DFT results

1. La2Ni4GaGe3 (P-4m2), (112) surface: the study of adsorption in HSE06+D4 (starting from r2SCAN's structures) adsorption energy of hydrogen from HSE06 with the D4 dispersion correction -0.57 eV, CO adsorption energy (HSE06+D4) -1.72 eV, ΔΔE_ads(H − CO) with the D4-corrected HSE06 hybrid functional 1.15 eV